Computed values

V5W5Ge2C8 (space group R3m), ion: Cu, by: interstitial | the learned potential PET-MAD (on structures that it relaxed and DFT didn't) | MLIP-predicted E$_{m}$(Cu_i): 0.95 eV
NpB$_{3}$ (space group R-3m) | PBE | formation energy per atom: -0.11 eV/atom
CsNiPdF$_{5}$ (space group Imma) | r2SCAN+U | maximal altermagnetic spin-splitting energy: 0.18 eV | mean altermagnetic band splitting: 0.016 eV | E(lowest non-altermagnetic order) − E(lowest altermagnetic order): 1.0 meV per magnetic atom
FeZrCl$_{6}$ (space group P-31c) | r2SCAN+U+rVV10 | calculated E$_{g}$ (direct): 2.76 eV
ScCr(BO$_{3}$)$_{2}$ (space group R-3) | r2SCAN+U (remark: the magnetic order is undecided) | net magnetization: 0.30 Bohr magnetons per atom
Tl$_{3}$SbTeSe$_{2}$ (space group Cm) | r2SCAN+rVV10 | V/N: 31.7 A^3/atom
Mg$_{2}$Ge$_{3}$O$_{6}$(OH)$_{4}$ (space group P1) | PBEsol, Reuss's bound at 300 K | bulk modulus in the Reuss approximation at room temperature calculated with the PBEsol functional: 138 GPa
LiAl$_{2}$SbO$_{6}$ (space group R3) | HSE06 | calculated band gap: 5.06 eV